Calculated properties

Crystal; Space group; Theory; Result
Rb3Ce3CdS8; R-3m; HSE06 hybrid DFT; theoretical energy gap 1.1 eV
K2O5Te2; P21/c, #14; r2SCAN meta-GGA; "C11 64.8 GPa; C12 16.9 GPa; C13 17.2 GPa; C22 52.8 GPa; C23 21.6 GPa; C33 58.4 GPa"
tetragonal Ag2CdI4; I-42m, #121; r2SCAN+rVV10; CBM effective mass 0.28 m₀
Sc6Ga2ON; Fm-3m; r2SCAN meta-GGA; "C11 239 GPa; C12 53.0 GPa; C44 81.8 GPa"
In2Mg2Sr; I4/mmm, #139; r2SCAN meta-GGA; theoretical energy gap 0.0 eV
KSr2Cd2Sb3; Pnma; r2SCAN+rVV10; energy separation between the two highest valence bands 0.00 eV
AlSe3Y; Cm, #8; r2SCAN+rVV10; formation enthalpy -1.6 eV atom⁻¹
Ba5Ga2As; I4/mcm; r2SCAN meta-GGA; B_0 24 GPa